When PdTa [P4/mmm, #123] is calculated with HSE12s, the volume is 16 Å³ per atom.
When AuIn₂Pd [P-3m1, #164] is calculated with TM, the volume is 21 Å³ per atom.
We ran HSE06 on HfCoSi [R-3m] and found that its volume is 16 Å³ per atom.
When ErAgPb [P-62m] is calculated with PBEsol, the volume is 24 Å³ per atom.